Relaxed structures from a DFT study of these cases:
- a Si vacancy with added 2 H near the interface of SiO2 on Si(001) (model 2)
- a Si vacancy near the interface of SiO2 on Si(001) (model 2)

They can include metastable forms and reference structures, such as a clean host or a free molecule. Learned potentials proposed many of the starting structures, and made any amorphous part.

A periodic cell (H8O84Si166, charge -1, net moment 1 μB), relaxed in r2SCAN:
258
Lattice="12.1738 0 0 0 12.1738 0 0.0833 -0.0539 29.9199" pbc="T T T"
H 12.123 8.183 0.055
Si 9.064 6.942 0.195
Si 7.021 10.746 0.544
Si 4.112 5.252 0.67
O 7.852 7.927 0.662
Si 0.936 0.405 0.822
O 8.608 5.565 0.914
H 3.533 1.234 1.114
Si 10.061 3.004 1.095
O 3.882 6.805 1.059
Si 11.163 7.751 1.085
O 2.048 11.42 1.145
Si 4.918 1.762 1.222
Si 0.025 4.091 1.224
Si 10.907 11.64 1.257
Si 7.32 8.837 1.943
O 2.994 9.1 1.885
Si 6.148 0.053 2.22
Si 8.737 4.591 2.23
Si 1.138 2.33 2.302
Si 4.742 3.76 2.372
Si 3.549 7.65 2.419
Si 9.923 1.145 2.486
Si 12.059 6.067 2.461
Si 10.994 9.65 2.464
Si 2.517 10.562 2.46
Si 6.745 4.272 3.538
Si 5.595 7.997 3.515
Si 7.933 0.657 3.644
Si 9.036 9.185 3.626
Si 4.356 11.492 3.625
Si 2.964 2.999 3.684
Si 1.803 6.672 3.703
Si 10.278 5.458 3.819
Si 0.639 10.217 3.83
Si 11.651 1.807 3.88
Si 6.139 6.122 4.906
Si 3.683 1.159 4.987
Si 7.315 2.476 4.997
Si 4.95 9.71 5.028
Si 8.498 10.99 5.028
Si 2.398 4.834 5.053
Si 9.647 7.345 5.05
Si 0.054 12.101 5.136
Si 10.978 3.654 5.159
Si 1.23 8.425 5.171
Si 4.298 5.471 6.315
Si 1.9 0.554 6.431
Si 5.495 1.824 6.36
Si 9.121 3.034 6.432
Si 7.868 6.698 6.415
Si 11.512 7.878 6.439
Si 3.111 9.085 6.411
Si 6.718 10.349 6.423
Si 10.343 11.536 6.417
Si 0.625 4.263 6.488
Si 4.89 3.653 7.728
Si 6.104 0.005 7.751
Si 9.753 1.198 7.772
Si 1.26 2.395 7.781
Si 8.516 4.87 7.779
Si 12.157 6.079 7.826
Si 3.687 7.261 7.754
Si 7.3 8.519 7.79
Si 10.949 9.718 7.788
Si 2.491 10.909 7.788
Si 7.934 0.583 9.116
Si 11.598 1.783 9.139
Si 3.075 3.033 9.132
Si 6.698 4.247 9.134
Si 1.846 6.698 9.136
Si 5.473 7.905 9.139
Si 0.629 10.309 9.127
Si 4.3 11.561 9.137
Si 10.339 5.453 9.17
Si 9.139 9.095 9.151
Si 3.675 1.197 10.509
Si 7.301 2.388 10.473
Si 10.971 3.607 10.498
Si 2.457 4.864 10.486
Si 6.107 6.093 10.489
Si 9.781 7.296 10.533
Si 1.232 8.511 10.525
Si 4.869 9.737 10.503
Si 8.544 10.939 10.485
Si 0.032 12.12 10.509
Si 9.127 2.967 11.824
Si 0.625 4.262 11.843
Si 4.287 5.484 11.845
Si 7.928 6.729 11.848
Si 6.711 10.362 11.824
Si 1.862 0.54 11.884
Si 5.495 1.801 11.879
Si 11.614 7.868 11.935
Si 3.047 9.14 11.885
Si 10.38 11.484 11.869
Si 1.249 2.415 13.149
Si 8.508 4.835 13.102
Si 9.724 1.125 13.198
Si 4.923 3.664 13.206
Si 3.717 7.323 13.194
Si 7.387 8.611 13.203
Si 6.042 12.115 13.243
Si 0.124 6.056 13.297
Si 11.009 9.703 13.322
Si 2.433 10.908 13.346
Si 10.292 5.454 14.449
Si 11.586 1.799 14.464
Si 3.117 2.906 14.486
Si 5.575 7.954 14.489
Si 7.879 0.504 14.573
Si 6.747 4.305 14.561
Si 2.06 6.594 14.67
Si 9.16 9.167 14.691
Si 4.29 11.437 14.72
Si 0.607 10.315 14.778
H 2.78 3.99 15.439
Si 7.336 2.408 15.816
Si 10.797 3.574 15.76
Si 3.658 1.165 15.939
Si 6.359 6.245 15.863
Si 9.421 7.13 15.869
Si 12.124 0.126 16.008
H 1.319 4.976 15.96
Si 1.198 8.33 15.995
Si 4.888 9.554 16.087
Si 8.492 10.982 16.142
O 7.907 6.679 16.459
Si 4.108 6.141 16.719
Si 0.33 4.495 16.977
Si 11.475 7.329 17.131
Si 10.08 0.269 17.247
Si 5.504 1.972 17.151
Si 9.24 2.556 17.17
Si 1.761 0.909 17.308
Si 3.233 8.271 17.287
Si 6.744 10.004 17.529
O 11.948 5.864 17.715
O 5.227 3.398 17.876
O 5.965 0.94 18.323
H 2.097 12.009 18.276
Si 1.411 3.028 18.408
Si 4.171 4.508 18.411
O 11.337 8.231 18.476
O 9.062 3.36 18.621
O 2.831 3.688 18.851
O 3.045 8.599 18.9
Si 6.009 11.656 19.01
O 9.82 10.205 19.245
Si 7.304 8.445 19.333
O 8.846 7.85 19.381
Si 10.458 11.681 19.419
O 6.262 7.202 19.503
Si 10.228 8.683 19.534
O 4.527 11.367 19.624
O 0.502 2.929 19.757
O 4.797 5.049 19.816
O 12.034 11.668 19.868
Si 8.884 3.22 20.223
O 7.056 11.727 20.256
O 7.873 2.006 20.542
Si 5.332 6.374 20.548
Si 2.943 8.359 20.492
H 7.142 9.26 20.559
O 9.643 0.126 20.683
O 2.316 0.03 20.798
O 10.319 2.919 20.899
O 1.434 7.942 20.912
Si 8.101 0.489 21.041
O 8.236 4.511 20.965
O 4.049 7.275 20.988
O 10.961 8.665 20.967
Si 3.648 11.281 20.97
Si 11.9 2.765 21.151
Si 0.739 12.11 21.166
O 3.24 9.751 21.252
O 0.155 1.325 21.746
Si 12.195 7.919 21.695
O 6.201 5.9 21.849
O 11.726 6.378 21.772
O 4.548 11.758 22.222
O 0.123 3.856 22.264
Si 7.289 4.769 22.265
O 0.644 10.998 22.313
H 7.906 0.347 22.487
O 6.58 3.379 22.741
Si 11.987 5.286 22.917
O 0.112 8.628 23.164
O 8.175 5.243 23.554
Si 12.209 10.201 23.556
O 1.109 5.785 23.726
Si 4.575 0.017 23.768
O 4.928 1.586 23.788
O 10.693 10.733 23.786
O 10.758 5.299 23.952
Si 6.096 2.639 24.099
O 3.117 11.902 24.412
Si 9.37 4.801 24.564
O 5.687 11.404 24.625
O 9.495 3.186 24.686
O 8.187 10.646 24.773
O 7.298 1.842 24.856
O 0.94 10.478 24.881
O 3.208 5.202 25.009
O 5.566 6.373 24.951
O 6.298 8.888 24.953
Si 9.71 11.1 25.017
O 5.488 3.765 25.075
O 9.652 0.545 25.208
Si 1.624 5.399 25.188
Si 6.706 10.4 25.348
Si 8.817 1.921 25.428
Si 4.718 5.105 25.491
Si 2.365 10.97 25.487
O 0.942 3.978 25.616
Si 6.021 7.61 25.882
O 3.295 9.704 25.883
O 9.171 5.468 26.035
O 1.271 6.621 26.198
O 10.29 10.194 26.224
O 2.901 2.457 26.528
O 7.356 7.248 26.718
O 0.439 1.556 26.828
Si 1.367 2.909 26.766
O 4.84 7.915 26.944
O 2.136 11.754 26.88
O 8.799 2.242 27.011
O 6.654 10.542 26.98
O 4.708 5.163 27.11
H 3.612 2.632 27.155
Si 8.26 6.023 27.254
Si 3.712 9.005 27.292
O 12 8.501 27.489
Si 1.076 7.431 27.589
Si 11.112 9.876 27.567
Si 0.893 0.228 27.676
O 7.288 4.808 27.736
O 2.406 8.303 27.936
O 11.996 11.207 27.855
O 5.41 2.917 28.071
O 1.161 3.688 28.15
Si 5.754 4.509 28.139
O 5.496 0.298 28.267
O 4.399 10.066 28.32
Si 5.821 10.87 28.362
O 9.273 0.154 28.491
Si 8.88 1.727 28.525
O 9.136 6.582 28.504
O 0.906 6.274 28.73
O 9.989 9.787 28.757
Si 5.858 1.681 29.039
O 1.274 0.736 29.169
O 7.453 1.839 29.271
Si 1.309 4.787 29.304
O 9.88 2.644 29.401
O 5.488 5.125 29.6
Si 9.383 11.096 29.584
O 2.88 4.736 29.759

A periodic cell (H8O84Si166, charge -2), relaxed in r2SCAN:
258
Lattice="12.1738 0 0 0 12.1738 0 0.0833 -0.0539 29.9199" pbc="T T T"
H 12.073 8.134 0.05
Si 9.035 6.906 0.217
Si 7.021 10.718 0.564
Si 4.098 5.213 0.66
O 7.829 7.906 0.66
Si 0.914 0.392 0.852
O 8.554 5.524 0.91
H 3.501 1.21 1.082
Si 10.053 2.989 1.107
O 3.847 6.763 1.051
Si 11.13 7.716 1.103
O 2.024 11.393 1.136
Si 4.888 1.726 1.215
Si 0.015 4.068 1.23
Si 10.895 11.618 1.277
O 2.97 9.07 1.863
Si 7.302 8.806 1.96
Si 6.123 0.023 2.23
Si 8.713 4.56 2.24
Si 1.119 2.308 2.326
Si 4.72 3.726 2.368
Si 3.525 7.622 2.412
Si 9.899 1.128 2.494
Si 12.037 6.037 2.474
Si 10.968 9.622 2.472
Si 2.492 10.529 2.453
Si 6.72 4.233 3.541
Si 5.569 7.969 3.508
Si 9.008 9.15 3.634
Si 4.325 11.466 3.625
Si 7.909 0.629 3.65
Si 2.95 2.97 3.696
Si 1.785 6.646 3.709
Si 10.245 5.431 3.821
Si 0.618 10.187 3.832
Si 11.62 1.786 3.898
Si 6.098 6.088 4.89
Si 3.658 1.129 4.991
Si 7.276 2.441 5.002
Si 4.916 9.677 5.019
Si 8.472 10.957 5.03
Si 2.373 4.806 5.059
Si 9.627 7.314 5.056
Si 0.03 12.071 5.146
Si 10.931 3.633 5.174
Si 1.2 8.398 5.178
Si 4.268 5.446 6.322
Si 1.874 0.529 6.439
Si 5.459 1.782 6.384
Si 9.074 3.002 6.446
Si 7.831 6.661 6.403
Si 3.081 9.061 6.415
Si 6.681 10.319 6.417
Si 10.318 11.501 6.427
Si 0.591 4.236 6.495
Si 11.486 7.844 6.453
Si 4.848 3.624 7.739
Si 9.709 1.163 7.776
Si 1.222 2.366 7.785
Si 8.464 4.842 7.789
Si 12.129 6.051 7.836
Si 3.649 7.232 7.761
Si 7.253 8.485 7.778
Si 10.923 9.681 7.796
Si 2.46 10.88 7.793
Si 6.062 12.124 7.78
Si 7.894 0.542 9.128
Si 11.553 1.752 9.131
Si 3.04 2.996 9.139
Si 1.816 6.674 9.146
Si 5.432 7.876 9.148
Si 9.086 9.073 9.132
Si 0.606 10.279 9.127
Si 6.642 4.224 9.158
Si 10.295 5.427 9.164
Si 4.261 11.492 9.177
Si 3.649 1.159 10.509
Si 7.254 2.354 10.477
Si 10.92 3.577 10.488
Si 2.42 4.833 10.488
Si 6.037 6.074 10.517
Si 9.708 7.278 10.513
Si 1.209 8.488 10.542
Si 8.5 10.899 10.493
Si 12.165 12.087 10.498
Si 4.81 9.655 10.566
Si 9.08 2.939 11.82
Si 0.581 4.224 11.822
Si 6.668 10.326 11.845
Si 1.833 0.482 11.856
Si 5.457 1.767 11.899
Si 4.215 5.449 11.892
Si 7.873 6.707 11.858
Si 11.532 7.91 11.879
Si 10.339 11.467 11.862
Si 2.986 9.028 12.003
Si 1.225 2.358 13.095
Si 8.431 4.799 13.097
Si 9.682 1.101 13.187
Si 4.88 3.64 13.229
Si 12.093 6.053 13.171
Si 7.32 8.572 13.229
Si 10.972 9.705 13.324
Si 6.022 12.089 13.267
Si 3.546 7.152 13.391
Si 2.411 10.884 13.361
Si 11.567 1.778 14.404
Si 10.208 5.426 14.425
Si 3.063 2.857 14.463
Si 5.503 7.9 14.544
Si 7.862 0.495 14.592
Si 6.713 4.269 14.592
Si 1.598 6.512 14.741
Si 9.128 9.173 14.693
Si 4.269 11.436 14.74
Si 0.587 10.327 14.786
H 2.558 3.909 15.413
Si 11.047 3.645 15.69
Si 7.441 2.424 15.843
H 3.837 5.481 15.892
Si 6.462 6.241 15.896
Si 9.454 7.144 15.851
Si 12.156 0.159 15.986
Si 3.722 1.193 15.955
Si 1.112 8.394 16.108
Si 4.887 9.565 16.11
Si 8.527 11.001 16.16
Si 0.802 4.802 16.47
O 7.96 6.697 16.503
Si 9.418 2.664 17.129
Si 4.417 6.17 17.086
Si 10.129 0.345 17.228
Si 5.604 1.966 17.19
Si 11.43 7.302 17.222
Si 1.78 1.045 17.26
Si 3.246 8.271 17.301
O 12.145 5.856 17.456
Si 6.776 9.981 17.529
O 5.335 3.349 18.011
Si 1.52 3.27 18.148
H 2.081 0.108 18.369
O 5.98 0.891 18.35
O 9.098 3.452 18.567
Si 4.322 4.441 18.629
O 11.075 7.688 18.763
O 2.903 3.707 18.913
O 3.082 8.551 18.926
O 10.21 10.148 18.915
Si 6.069 11.606 19.019
O 0.37 3.349 19.328
Si 10.622 11.666 19.327
O 6.3 7.105 19.521
Si 7.146 8.515 19.453
Si 10.234 8.719 19.644
O 4.62 11.255 19.667
O 8.714 8.207 19.83
O 12.174 11.728 19.848
O 4.912 4.913 20.066
Si 8.956 3.224 20.161
O 7.145 11.681 20.243
O 8.028 1.939 20.449
Si 2.978 8.305 20.517
H 6.586 9.282 20.59
O 9.733 12.103 20.624
Si 5.409 6.331 20.652
O 2.46 0.007 20.793
O 10.411 2.917 20.785
Si 12.016 3.035 20.819
O 1.463 7.875 20.908
Si 8.233 0.429 20.986
O 8.288 4.475 20.959
O 4.097 7.227 21.012
O 11.085 8.943 20.998
Si 3.734 11.205 21.006
Si 0.877 0.123 21.092
O 3.241 9.697 21.285
O 0.499 1.664 21.351
Si 0.084 8.103 21.73
O 0.193 4.16 21.916
O 6.333 5.948 21.937
O 11.593 6.658 21.958
Si 7.382 4.754 22.285
O 4.624 11.634 22.277
H 8.055 0.346 22.439
O 0.617 11.449 22.426
O 6.65 3.368 22.724
Si 12.008 5.402 22.866
O 0.356 8.915 23.107
O 8.276 5.201 23.567
Si 0.105 10.449 23.564
O 4.999 1.561 23.707
O 1.145 5.814 23.696
Si 4.644 -0.004 23.793
O 10.712 10.781 23.799
O 10.848 5.171 23.95
Si 6.136 2.628 24.072
O 3.192 11.955 24.467
Si 9.45 4.752 24.598
O 9.541 3.142 24.746
O 5.745 11.415 24.686
O 8.221 10.606 24.776
O 7.323 1.837 24.851
O 5.595 6.346 24.933
O 6.317 8.873 24.939
O 0.958 10.677 24.928
O 5.484 3.745 25.025
O 3.226 5.218 24.985
Si 9.731 11.084 25.046
Si 1.64 5.398 25.164
O 9.651 0.52 25.273
Si 6.747 10.369 25.373
Si 8.821 1.897 25.474
Si 4.733 5.085 25.474
Si 2.413 11.047 25.545
O 0.968 3.964 25.567
Si 6.043 7.588 25.864
O 3.283 9.726 25.893
O 9.23 5.455 26.048
O 1.27 6.601 26.191
O 10.322 10.158 26.226
O 2.927 2.526 26.518
Si 1.375 2.918 26.749
O 7.381 7.223 26.691
O 0.471 1.547 26.811
O 4.845 7.901 26.902
O 8.756 2.222 27.048
O 6.702 10.485 27.002
O 2.214 11.803 26.957
O 4.729 5.131 27.088
H 3.607 2.583 27.198
Si 8.281 6.002 27.254
Si 3.728 8.994 27.282
O 12.029 8.491 27.49
Si 1.094 7.411 27.591
Si 11.141 9.865 27.579
Si 0.913 0.24 27.701
O 7.296 4.789 27.713
O 12.035 11.196 27.832
O 2.432 8.274 27.922
O 5.438 2.885 28.063
O 1.114 3.701 28.118
Si 5.766 4.48 28.133
O 5.539 0.27 28.244
O 4.429 10.04 28.31
Si 5.857 10.84 28.378
O 9.263 0.125 28.499
O 9.131 6.562 28.515
Si 8.873 1.698 28.561
O 0.92 6.263 28.732
O 10.016 9.778 28.76
Si 5.863 1.649 29.048
O 1.235 0.76 29.198
O 7.454 1.818 29.318
Si 1.299 4.765 29.305
O 9.893 2.615 29.405
O 5.48 5.102 29.586
Si 9.386 11.071 29.602
O 2.88 4.692 29.721

A periodic cell (H8O84Si166, charge -2), relaxed in r2SCAN:
258
Lattice="12.1738 0 0 0 12.1738 0 0.0833 -0.0539 29.9199" pbc="T T T"
H 12.069 8.138 0.041
Si 9.034 6.91 0.211
Si 7.02 10.72 0.557
Si 4.094 5.217 0.653
O 7.828 7.911 0.652
Si 0.912 0.394 0.842
O 8.55 5.528 0.901
O 3.844 6.768 1.044
H 3.494 1.214 1.073
Si 10.048 2.991 1.096
Si 11.129 7.72 1.096
O 2.023 11.398 1.129
Si 4.883 1.728 1.209
Si 0.009 4.071 1.223
Si 10.894 11.62 1.269
O 2.967 9.076 1.855
Si 7.301 8.81 1.954
Si 6.12 0.025 2.223
Si 8.711 4.564 2.232
Si 1.116 2.311 2.317
Si 4.718 3.73 2.359
Si 3.523 7.628 2.406
Si 2.49 10.535 2.448
Si 9.895 1.131 2.483
Si 12.036 6.042 2.467
Si 10.966 9.627 2.466
Si 6.717 4.239 3.532
Si 5.566 7.977 3.502
Si 7.904 0.634 3.642
Si 9.006 9.157 3.629
Si 4.321 11.473 3.62
Si 2.946 2.978 3.688
Si 1.783 6.655 3.704
Si 10.242 5.438 3.814
Si 0.615 10.196 3.828
Si 11.616 1.792 3.889
Si 6.095 6.095 4.882
Si 3.655 1.139 4.985
Si 7.272 2.449 4.995
Si 4.914 9.686 5.015
Si 8.468 10.965 5.026
Si 2.371 4.815 5.052
Si 9.625 7.321 5.052
Si 0.025 12.08 5.144
Si 10.928 3.639 5.167
Si 1.199 8.408 5.174
Si 4.265 5.457 6.315
Si 1.87 0.543 6.433
Si 5.455 1.796 6.376
Si 9.069 3.012 6.439
Si 7.827 6.668 6.397
Si 11.484 7.857 6.448
Si 3.079 9.074 6.414
Si 6.678 10.331 6.414
Si 10.31 11.515 6.426
Si 0.587 4.247 6.487
Si 4.843 3.637 7.735
Si 9.697 1.177 7.778
Si 1.217 2.38 7.781
Si 8.458 4.85 7.784
Si 12.126 6.063 7.829
Si 3.648 7.244 7.758
Si 7.248 8.491 7.771
Si 10.92 9.695 7.791
Si 2.459 10.898 7.792
Si 6.06 12.141 7.772
Si 7.876 0.57 9.136
Si 11.546 1.766 9.125
Si 3.034 3.015 9.136
Si 1.813 6.686 9.14
Si 9.079 9.084 9.123
Si 0.602 10.302 9.122
Si 6.638 4.234 9.155
Si 10.29 5.437 9.156
Si 5.432 7.882 9.15
Si 4.261 11.521 9.173
Si 3.644 1.184 10.512
Si 7.214 2.375 10.501
Si 10.914 3.59 10.484
Si 2.413 4.851 10.488
Si 6.038 6.075 10.521
Si 9.704 7.29 10.504
Si 1.209 8.507 10.527
Si 4.817 9.682 10.549
Si 8.492 10.912 10.48
Si 12.167 12.112 10.501
Si 9.067 2.95 11.808
Si 0.577 4.227 11.82
Si 6.667 10.351 11.841
Si 10.332 11.478 11.845
Si 1.829 0.53 11.862
Si 5.403 1.83 11.947
Si 4.218 5.449 11.894
Si 7.878 6.711 11.86
Si 11.532 7.922 11.863
Si 2.99 9.07 11.972
Si 1.255 2.398 13.132
Si 8.431 4.798 13.106
Si 9.662 1.105 13.167
Si 12.107 6.071 13.154
Si 7.335 8.592 13.218
Si 4.731 3.662 13.337
Si 3.571 7.197 13.336
Si 10.977 9.719 13.303
Si 2.412 10.917 13.337
Si 6.002 12.119 13.255
Si 11.556 1.774 14.357
Si 10.237 5.413 14.424
Si 5.512 7.932 14.527
Si 7.844 0.513 14.576
Si 6.682 4.269 14.571
Si 2.828 3.164 14.708
Si 1.656 6.57 14.672
Si 9.145 9.174 14.683
Si 4.249 11.497 14.728
Si 0.594 10.353 14.756
Si 11.12 3.626 15.674
Si 7.439 2.439 15.845
Si 9.491 7.138 15.839
Si 3.665 1.3 15.875
H 3.851 5.433 15.85
Si 6.498 6.255 15.853
Si 12.147 0.17 15.95
Si 1.134 8.422 16.05
Si 4.888 9.606 16.088
Si 8.527 11.013 16.129
Si 1.036 4.719 16.235
O 7.984 6.705 16.489
Si 4.415 6.229 16.986
Si 5.565 1.95 17.141
Si 9.446 2.674 17.1
Si 11.532 7.218 17.143
Si 10.128 0.345 17.197
Si 1.785 1.02 17.235
O 0.122 5.788 17.247
Si 3.236 8.314 17.267
Si 6.787 9.994 17.501
Si 1.405 3.248 18.026
O 5.283 3.329 17.999
O 5.889 0.88 18.326
H 2.049 0.106 18.37
O 9.129 3.462 18.548
Si 4.408 4.541 18.538
O 11.213 7.574 18.712
O 10.358 10.074 18.79
O 3.074 8.522 18.908
O 2.897 3.773 18.986
Si 6.032 11.596 18.991
Si 10.639 11.608 19.258
O 0.428 3.392 19.351
Si 7.234 8.508 19.389
O 6.345 7.118 19.5
Si 10.342 8.643 19.523
O 4.593 11.198 19.642
O 8.81 8.143 19.661
O 12.17 11.74 19.832
H 2.822 3.617 19.94
O 4.904 4.959 20.023
Si 8.971 3.201 20.13
O 7.069 11.699 20.244
O 8.064 1.9 20.396
Si 2.979 8.292 20.499
O 9.69 11.971 20.538
Si 5.449 6.367 20.632
H 6.773 9.266 20.576
O 2.465 0.017 20.783
O 10.425 2.887 20.764
Si 12.018 3.033 20.817
Si 8.233 0.385 20.938
O 8.299 4.439 20.944
O 1.491 7.798 20.913
O 11.129 8.9 20.913
O 4.14 7.257 21.002
Si 3.72 11.186 20.987
Si 0.877 0.12 21.073
O 0.534 1.673 21.333
O 3.185 9.692 21.27
Si 0.097 8.074 21.701
O 0.198 4.154 21.916
O 6.353 5.931 21.908
O 11.582 6.644 21.959
Si 7.395 4.73 22.268
O 4.616 11.607 22.257
H 8.1 0.327 22.398
O 0.608 11.457 22.41
O 6.644 3.353 22.699
Si 12.004 5.396 22.871
O 0.354 8.914 23.062
Si 0.103 10.442 23.54
O 8.282 5.178 23.552
O 4.999 1.544 23.672
O 1.147 5.808 23.689
Si 4.643 -0.022 23.771
O 10.71 10.769 23.782
O 10.849 5.155 23.954
Si 6.133 2.612 24.051
O 3.192 11.946 24.448
Si 9.447 4.737 24.597
O 9.54 3.127 24.74
O 5.747 11.403 24.663
O 7.321 1.825 24.83
O 8.22 10.592 24.758
O 5.602 6.334 24.919
O 6.314 8.863 24.927
O 0.961 10.66 24.901
O 5.477 3.731 24.998
O 3.23 5.213 24.965
Si 9.729 11.07 25.031
Si 1.645 5.395 25.16
O 9.647 0.507 25.26
Si 6.747 10.359 25.36
Si 8.816 1.881 25.466
Si 4.736 5.074 25.459
Si 2.411 11.037 25.527
O 0.973 3.96 25.559
Si 6.04 7.578 25.853
O 3.283 9.719 25.878
O 9.221 5.446 26.04
O 1.276 6.599 26.182
O 10.32 10.146 26.211
O 2.929 2.526 26.512
Si 1.377 2.915 26.745
O 7.378 7.216 26.682
O 0.472 1.546 26.799
O 4.838 7.889 26.885
O 2.208 11.797 26.936
O 8.743 2.209 27.036
O 6.7 10.483 26.986
O 4.731 5.12 27.071
H 3.607 2.575 27.195
Si 8.277 5.997 27.251
Si 3.728 8.989 27.27
O 12.027 8.487 27.476
Si 1.093 7.409 27.583
Si 11.137 9.86 27.568
Si 0.911 0.235 27.688
O 7.293 4.784 27.707
O 12.031 11.194 27.812
O 2.43 8.275 27.912
O 5.434 2.881 28.056
O 1.113 3.701 28.11
Si 5.762 4.475 28.127
O 5.537 0.267 28.231
O 4.432 10.034 28.293
Si 5.859 10.838 28.367
O 9.263 0.123 28.491
O 9.129 6.561 28.507
Si 8.868 1.694 28.554
O 0.915 6.262 28.721
O 10.013 9.777 28.748
Si 5.858 1.644 29.042
O 1.235 0.753 29.184
O 7.449 1.814 29.31
Si 1.295 4.765 29.3
O 9.887 2.618 29.392
O 5.472 5.107 29.573
Si 9.385 11.07 29.596
O 2.876 4.697 29.711
